DFT results

Crystal & Symmetry & Functional & Remark & Formation energy per atom [eV/atom] \\
\hline
tetragonal B2IrLaRu & No. 119 & DFT-HSE06 & doubtful: it includes the strain energy of another functional's geometry & -0.75 \\
monoclinic ordered Hf0.6Zr0.4Se2 & No. 12 & MACE-MPA-0+D3(BJ) (machine-learned potential) & - & -1.37 \\
monoclinic BaGaSb3Sn & No. 11 & DFT-r2SCAN & doubtful: it includes the strain energy of another functional's geometry & -0.39 \\
rhombohedral Ga4NiPd3 & No. 146 & r2SCAN+rVV10 & - & -0.58 \\
triclinic ordered MgAs1.75P0.25 & No. 1 & DFT-PBEsol & - & -0.24 \\
rhombohedral Ca2HN & No. 166 & DFT (LDA) & doubtful: it includes the strain energy of another functional's geometry & -1.07 \\
orthorhombic RhScSi3 & No. 65 & DFT-HSE06 & doubtful: it includes the strain energy of another functional's geometry & -0.77 \\
Ba3SrO8 & Immm & SOGGA & doubtful: it includes the strain energy of another functional's geometry & -1.96 \\
cubic AgTa7 & No. 229 & DFT-r2SCAN & - & 0.15 \\
tetragonal GeTaY & No. 129 & DFT-PBEsol & - & -0.65 \\
orthorhombic BaO4SnSr & No. 63 & r2SCAN-L & doubtful: it includes the strain energy of another functional's geometry & -2.55 \\
orthorhombic AsNi2Sn & No. 59 & MACE-MPA-0 (machine-learned potential) & - & -0.31 \\
trigonal Br6Li2Ru & No. 162 & r2SCAN+D3(BJ)-ATM & - & -1.16 \\
monoclinic FeNi4 & No. 12 & DFT-PBEsol & - & -0.03 \\
monoclinic AlGaPt4Sc6 & No. 12 & DFT-r2SCAN & - & -1.12 \\
hexagonal Ga2Ge3Lu3Ni & No. 189 & PET-OMat-S (machine-learned potential) & - & -0.57 \\